a free-standing (100) film of 8 cation layers cut from polar orthorhombic (Pca21) HfO2 (polar axis c, bare) was studied in r²SCAN+rVV10 (remark: the same calculation in HSE06 missed its lab check; the k-mesh can miss a band edge), where its bulk-referenced ionization potential (average of the two surfaces) equals 8.04 eV.
Within one-shot HSE06 on r²SCAN+rVV10 orbitals and geometries, an isolated slab with 5 metal-atom layers built from bulk non-polar Pbcn ZrO2 in the (111) orientation (indexed on a 5.0 × 5.6 × 5.2 Å cell, with 2 × (O replaced by NH) on each face per 48 Å² cell) (remark: not checked against measurements; the Pbcn crystal isn't quite a minimum; it may have no barrier to the lower form; sensitive to the arrangement of H; only metastable; the k-mesh can miss a band edge) is found to have an ionisation energy (mean of both faces) of 6.49 eV, an electron affinity averaged over both surfaces of 2.05 eV and a calculated energy gap (counting any surface states) of 4.43 eV.
Within one-shot HSE06 on r²SCAN+rVV10 orbitals and geometries, a t-Hf0.5Zr0.5O2 (100) slab in vacuum (P42/nmc, 8 cation layers) (indexed on a 3.6 × 3.6 × 5.2 Å cell, Hf and Zr in alternate planes, at +3% biaxial strain, bare) (remark: not checked against measurements; it may have no barrier to the lower form; only metastable; the k-mesh can miss a band edge) is found to have an ionisation energy (mean of both faces) of 7.28 eV, an electron affinity averaged over both surfaces of 1.92 eV and a calculated energy gap (counting any surface states) of 5.36 eV.